Calculated properties

ScTiIr (space group P31m), W substituting for Ti, 1 in 9 by vdW-DF-cx → density of states within about 0.4 eV of the Fermi level 1.016 states/eV per atom
Ag5Cu (space group P-3m1), (11-20) surface, 8.5 Å film by DFT-PBEsol (remark: doubtful) → density of states within about 0.2 eV of the Fermi level 0.218 states/eV per atom
BaPt2As2 (space group I4/mmm), (100) surface, 8.9 Å film by vdW-DF3-opt2 (remark: doubtful: it includes the strain energy of another functional's geometry) → surface energy 0.98 J/m²
trigonal ordered Cd0.5Hg0.5Se0.5Te0.5 (space group No. 156), neutral antisite Cd on the Hg sublattice (next to 4 Te), 48 atoms per supercell, pure elements as reference by DFT-PBEsol → formation energy -0.47 eV
orthorhombic Cs2RbTaS2Se2 (space group No. 42) by DFT (LDA) → hole mass (harmonic mean over directions) 1.484 m_e, energy of mixing from Rb3TaS2Se2 and Cs3TaS2Se2 in the Fmm2 structure 9.881 meV/atom
monoclinic SrSnGeO5 (space group No. 15), Pb atom occupying a Sn lattice site, substitution level 1/4 by hybrid DFT (HSE06) → computed widest gap near the Fermi level 3.823 eV, computed gap between filled and empty levels 3.823 eV
tetragonal Ti2NbSn (space group No. 131), Zr atom occupying a Nb lattice site, substitution level 1/8 by r²SCAN+SOC → substitution energy -0.12 eV
cubic Y2C(001) slab (space group No. 227), 7.7 Å thick film by DFT (LDA) → density of states within about 0.2 eV of the Fermi level 0.797 states/eV per atom
WRuNi2 (space group I-4m2) by DFT-PBEsol → elastic constant C13 241.6 GPa, elastic constant C33 433.7 GPa, elastic constant C44 149.6 GPa, Poisson's ratio (Hill average) 0.323, longitudinal speed of sound in a polycrystal 5.793 km/s, transverse speed of sound in a polycrystal 2.960 km/s
monoclinic ordered Sn0.5Ge0.5 (space group No. 8), neutral Li interstitial, tin-rich, 36 atoms/cell by hybrid DFT (HSE06) (remark: doubtful: it includes the strain energy of another functional's geometry) → formation energy -0.19 eV
A15 V3Sn (space group Pm-3n), Ag substituting for V, 1 in 24 by r²SCAN+SOC → density of states within about 0.4 eV of the Fermi level 1.019 states/eV per atom
trigonal Hf2TaC2N (space group No. 156), neutral missing Hf atom (next to 3 C and 3 N), cell size N_atoms = 54 by rMS-RPBEl → density of states within about 0.4 eV of the Fermi level 0.215 states/eV per atom
orthorhombic Ba2CaS3 (space group No. 71) by PET-MAD-S 1.6 (machine-learned potential) (remark: without LO-TO splitting) → highest zone-center phonon frequency 233 cm⁻¹
rhombohedral Y6UO12 (space group No. 148), N atom occupying an O lattice site (4-fold site), substitution level 1/24 by OFR2 → net spin moment of the cell 1 μB, largest spin moment on one atom 0.561 μB
Pd5Ag2 (space group C2/c), (110) surface, 9.0 Å film by DFT (r2SCAN) → work function 4.67 eV
tetragonal Sc3Au2Cu(101) slab (space group No. 123), 9.4 Å thick film by DFT (r2SCAN) → density of states within about 0.2 eV of the Fermi level 0.795 states/eV per atom